Simulation summary

transition-state theory on optB88-vdW//r2SCAN+rVV10 predicts that H2 adsorbed on TiN(111), with a full layer of O in the places of the next N, and H on one O in three, carrying the product of O-H* + Ru(tmm)(CO)3 → O-Ru(CO)3(tmm·H)* (surface cell area 0.93 nm², p = 10 Pa) (remark: not checked against measurements; the precursor's own reaction is doubtful; the reference surface relaxed to a lower form) has a log10(θ) at adsorption-desorption equilibrium for the intact molecule, 250 °C, reactions ignored of -7.6.

transition-state theory on rev-vdW-DF2//r2SCAN+rVV10 predicts that bis(ethylcyclopentadienyl)ruthenium adsorbed on a full inhibitor layer of aniline (bound by aniline → C6H6N* + ½ H2; 3.3 per nm²), less one molecule per cell, on clean (10-10) surface of ruthenium (surface cell area 0.92 nm², p = 10 Pa) (remark: not checked against measurements; crowded by its periodic images; its electronic state is in doubt; r2SCAN+rVV10's magnetism here may be an artefact; with estimated vibrations) has a log10(θ) at adsorption-desorption equilibrium for the intact molecule, 250 °C, reactions ignored of -4.5.

transition-state theory on rev-vdW-DF2//r2SCAN+rVV10 gives TiI4 adsorbed on a full inhibitor layer of (dimethylamino)trimethylsilane (bound by SiMe3(NMe2) + H* → SiC3H9* + C2H7N; 0.7 per nm²) on methyl-terminated amorphous SiO2 with residual OH (2.8 Si-CH3 and 1.4 OH per nm²), a model of SiOCH (surface cell area 1.45 nm², p = 10 Pa) (remark: not checked against measurements; one patch of a glass that a learned potential made; the slab may have a lower form; with estimated vibrations) a log10(θ) at adsorption-desorption equilibrium for the intact molecule, 400 °C, reactions ignored of -10.4.

transition-state theory on r2SCAN+rVV10 predicts that (dimethylamino)dimethyl(octyl)silane adsorbed on a-HfO2 slab with 6.7 surface OH per nm² (surface cell area 2.39 nm², p = 10 Pa) (remark: not checked against measurements; includes a rearrangement of the surface; one patch of a glass that a learned potential made) has a log10(θ) at adsorption-desorption equilibrium for the intact molecule, 250 °C, reactions ignored of -0.2.

transition-state theory on optB88-vdW//r2SCAN+rVV10 gives bis(acetylacetonato)dioxomolybdenum adsorbed on a full inhibitor layer of butanethiol (bound by BuSH → C4H9S* + ½ H2; 6.1 per nm²) on clean (110) surface of tungsten (surface cell area 1.48 nm², p = 10 Pa) (remark: not checked against measurements; with estimated vibrations) a log10(θ) at adsorption-desorption equilibrium for the intact molecule, 250 °C, reactions ignored of -7.0.

transition-state theory on optB88-vdW//r2SCAN+rVV10 predicts that bis(cyclopentadienyl)ruthenium adsorbed on disordered RuO2 layer on Ru(0001), with 3.8 OH per nm² (a model of ruthenium's native oxide) (1.57 nm² cell, gas at 10 Pa) (remark: not checked against measurements; its electronic state is in doubt; one patch of a glass that a learned potential made) has a log10(θ) at adsorption-desorption equilibrium for the intact molecule, 250 °C, reactions ignored of -2.8.

transition-state theory on optB88-vdW//r2SCAN+rVV10 gives HfCl4 adsorbed on a full inhibitor layer of butanethiol (bound by BuSH → C4H9S* + ½ H2; 5.0 per nm²) on (2×1)-O/Mo(110) with 1/2 ML of O at 3-fold sites (surface cell area 1.82 nm², p = 10 Pa) (remark: not checked against measurements; with estimated vibrations) a log10(θ) at adsorption-desorption equilibrium for the intact molecule, 250 °C, reactions ignored of -7.3.

transition-state theory on optB88-vdW//r2SCAN+rVV10 predicts that tricarbonyl(trimethylenemethane)ruthenium adsorbed on a full inhibitor layer of ethanol (bound by EtOH + OH* → C2H5O* + H2O; 4.5 per nm²) on hydroxylated (-111) surface of monoclinic ZrO2, with 4.5 bridging OH groups per nm² (surface cell area 1.33 nm², p = 10 Pa) (remark: not checked against measurements; with estimated vibrations) has a log10(θ) at adsorption-desorption equilibrium for the intact molecule, 250 °C, reactions ignored of -7.7.

transition-state theory on r2SCAN+rVV10 gives methoxo(methyl)bis(methylcyclopentadienyl)hafnium adsorbed on a-InGaZnO4 slab with 6.9 surface OH per nm² (surface cell area 1.16 nm², p = 10 Pa) (remark: not checked against measurements; one patch of a glass that a learned potential made; the slab has a lower form) a log10(θ) at adsorption-desorption equilibrium for the intact molecule, 250 °C, reactions ignored of -3.6.

transition-state theory on r2SCAN+rVV10 gives tricarbonyl(trimethylenemethane)ruthenium adsorbed on a full inhibitor layer of trichloro(propyl)silane (bound by Si(nPr)Cl3 → SiC3H7Cl2* + Cl*; 2.0 per nm²), less one molecule per cell, on clean (111) surface of copper (surface cell area 1.48 nm², p = 10 Pa) (remark: not checked against measurements; with estimated vibrations) a log10(θ) at adsorption-desorption equilibrium for the intact molecule, 250 °C, reactions ignored of -2.1.

transition-state theory on r2SCAN+rVV10 gives tetrakis(dimethylamido)hafnium adsorbed on a full inhibitor layer of aniline (bound by aniline → aniline*; 1.3 per nm²), less one molecule per cell, on clean (111) surface of iridium (surface cell area 1.59 nm², p = 10 Pa) (remark: not checked against measurements; with estimated vibrations) a log10(θ) at adsorption-desorption equilibrium for the intact molecule, 250 °C, reactions ignored of 0.0.

transition-state theory on r2SCAN+rVV10 gives tetrakis(dimethylamido)hafnium adsorbed on a full inhibitor layer of aniline (bound by aniline → C6H6N* + ½ H2; 3.9 per nm²) on distorted cubic TaN(100), bare (surface cell area 1.54 nm², p = 10 Pa) (remark: not checked against measurements; its electronic state is in doubt; the ideal slab's distortion is peculiar to this cell; with estimated vibrations) a log10(θ) at adsorption-desorption equilibrium for the intact molecule, 250 °C, reactions ignored of -8.2.

transition-state theory on r2SCAN+rVV10 gives tetrakis(dimethylamido)hafnium adsorbed on a full inhibitor layer of ethanol (bound by EtOH + OH* → C2H5O* + H2O; 5.7 per nm²), less one molecule per cell, on OH-covered wurtzite CoO(0001) (5.7 bridging OH/nm²) as a model for the native oxide on Co (surface cell area 1.40 nm², p = 10 Pa) (remark: not checked against measurements; with estimated vibrations) a log10(θ) at adsorption-desorption equilibrium for the intact molecule, 250 °C, reactions ignored of -9.7.

transition-state theory on optB88-vdW//r2SCAN+rVV10 gives tris(methylcyclopentadienyl)yttrium adsorbed on a-Si3N4 surface bearing 4.3 NH2 groups and 4.3 NH groups per nm² (surface cell area 1.16 nm², p = 10 Pa) (remark: not checked against measurements; one patch of a glass that a learned potential made; the reference surface relaxed to a lower form; the slab has a lower form) a log10(θ) at adsorption-desorption equilibrium for the intact molecule, 250 °C, reactions ignored of -0.2.

transition-state theory on rev-vdW-DF2//r2SCAN+rVV10 gives AsH3 adsorbed on H-passivated Ge(100)-2×1 with each dimer atom bonded to one H (surface cell area 1.28 nm², p = 10 Pa) (remark: not checked against measurements) a log10(θ) at adsorption-desorption equilibrium for the intact molecule, 250 °C, reactions ignored of -9.3.

transition-state theory on HSE06-D3(BJ)//r2SCAN+rVV10 gives methoxo(methyl)bis(methylcyclopentadienyl)hafnium adsorbed on Cl-passivated Si(100)-2×1 with each dimer atom bonded to one Cl (surface cell area 1.18 nm², p = 10 Pa) (remark: not checked against measurements) a log10(θ) at adsorption-desorption equilibrium for the intact molecule, 250 °C, reactions ignored of -8.8.

transition-state theory on HSE06-D3(BJ)//r2SCAN+rVV10 gives H2 adsorbed on AlN(0001), with NH2 on three in four of the top Al atoms and NH3 on the rest, carrying the product of Mo(C6H6)2 → Mo(C6H6)* + C6H6 (surface cell area 1.00 nm², p = 10 Pa) (remark: not checked against measurements; its electronic state is in doubt; the polar slab has an unscreened field; the precursor's own reaction is doubtful) a log10(θ) at adsorption-desorption equilibrium for the intact molecule, 250 °C, reactions ignored of -6.3.

transition-state theory on HSE06-D3(BJ)//r2SCAN+rVV10 gives MoO2Cl2 adsorbed on a full inhibitor layer of (dimethylamino)dimethyl(3,3,3-trifluoropropyl)silane (bound by SiMe2(C2H4CF3)(NMe2) + H* → SiC5H10F3* + C2H7N; 1.8 per nm²) on amorphous Al2O3 with 7.2 OH per nm² (1.11 nm² cell, gas at 10 Pa) (remark: not checked against measurements; one patch of a glass that a learned potential made; the slab has a lower form; with estimated vibrations) a log10(θ) at adsorption-desorption equilibrium for the intact molecule, 400 °C, reactions ignored of -9.6.

transition-state theory on rev-vdW-DF2//r2SCAN+rVV10 predicts that tricarbonyl(trimethylenemethane)ruthenium adsorbed on clean CoSi2(111) terminated by a Si-Co-Si trilayer (surface cell area 1.10 nm², p = 10 Pa) (remark: not checked against measurements; a lower, reacted state exists; includes a rearrangement of the surface; the adsorbed molecule has a nearly broken bond) has a log10(θ) at adsorption-desorption equilibrium for the intact molecule, 250 °C, reactions ignored of 0.0.